Computed values

Formula; Space group; Case; Functional; Remark; Result; lab value
Ir2Se3; Pbcn; -1.5% (001) biaxial strain; GGA-PBEsol; -; "energy relative to the unstrained cell 7.395 meV/atom; mean in-plane stress, positive in tension -4.378 GPa"; -
MnZnOS; P3m1; -2.25% uniaxial deformation along [0001]; GGA-PBE; without LO-TO splitting; highest zone-center phonon 439 cm-1; -
AuCuNiSn; Pmn21; -; LDA; -; density of states within about 0.2 eV of the Fermi level 0.464 states/eV per atom; -
NaCsGeF6; F-43m; -; GGA-PBEsol; -; calculated band gap 5.84 eV; -
ordered Si0.5Ge0.5; I-4m2; +1% uniaxial deformation along [110]; GFN1-xTB (tight binding); -; lowest optical phonon at the zone centre (negative if imaginary) 72.74 cm⁻¹; -
ordered Cd0.5Zn0.5Te; R3m; -; PET-OMAD-S (machine-learned potential); without LO-TO splitting; highest zone-center phonon 178 cm-1; -
Ge3Si3N8; C2; +2.4% biaxial strain in the (010) plane, other dimensions held; PBE+D3(BJ); -; electron effective mass 0.31 m_e; -
SnPtS4; C2/m; -; PBE+D3(BJ); -; "lowest optical phonon at the zone centre (negative if imaginary) 94.76 cm⁻¹; mean electronic relative permittivity 11.07; long-wavelength refractive index (mean over directions) 3.328"; -
TaN; P63/mmc; -; GGA-PBEsol; -; "density of states within about 0.2 eV of the Fermi level 0.168 states/eV per atom; mean Fermi velocity 4.382 10⁵ m/s; shear modulus (Hill average) 231.3 GPa; Young's modulus (Hill average) 572.6 GPa; elastic constant C11 681.7 GPa; elastic constant C12 238.1 GPa"; TaN (hcp): Young's modulus 575.6 GPa
RhCo; R-3m; -; PW91; -; formation energy 0.08 eV/atom; -
KLuS2; R-3m; 1 GPa; r²SCAN; -; lowest optical phonon at the zone centre (negative if imaginary) 114.8 cm⁻¹; -
Hf4AuCu; C2/m; -1% (001) biaxial strain; GGA-PBEsol; -; volume 18.9 Å³/atom; -